Computed values

HSE06 predicts that N-substituted O site in an a-SiO₂ stack with Ru(0001) electrodes on both sides and 1.1 more O per square nanometre (1.2 Å from the outermost electrode layer at interface 1, site with 1 Ru + 1 Si nearest neighbours, areal density 10.5×10¹³ cm⁻²) (remark: one site in one model; the defect moves or rebonds away from this site; run without spin) has a number of Bader electrons that the electrode gains from the defect of -0.17 and a Bader charge of the N atom of -1.49 e.

LAK predicts that La on Hf's site in a stack of orthorhombic Hf0.5Zr0.5O2 between TiN(111) electrodes (7.7 Å from the electrode's outer plane at interface 2, in the orthorhombic Hf0.5Zr0.5O2, at a site bonded to 7 O, 6.3×10¹³ per cm²) (remark: one site in one model) has a number of Bader electrons that the electrode gains from the defect of 0.08 and a Bader charge of the La atom of 2.18 e.

LAK gives N on O's site in a stack of amorphous Al2O3 between Mo(110) electrodes (4.9 Å from the electrode's outer plane at interface 1, in the amorphous Al2O3, at a site bonded to 3 Al, 8.9×10¹³ per cm²) (remark: one site in one model; unstable Bader basins) a number of Bader electrons that the electrode gains from the defect of 0.06 and a Bader charge of the N atom of -2.42 e.

HSE06 gives F_O in the TiN(001)/a-SiO₂/TiN(001) stack with 1.7 excess O per nm² (2.0 Å from the outermost electrode layer at interface 1, site with 2 Si + 1 Ti nearest neighbours, areal density 8.6×10¹³ cm⁻²) (remark: one site in one model) a number of Bader electrons that the electrode gains from the defect of -0.50 and a Bader charge of the F atom of -0.89 e.